r²SCAN gives the (001) surface of KGaSe2 in C2/c (10.7 Å film) a specific surface energy of 0.3 J/m².
PET-OMat-S (machine-learned potential) gives N at the C position (N_C) (next to 4 Ge) in Ge6Si5C3 in Cm (site fraction 1/6) a substitution energy of -0.4 eV.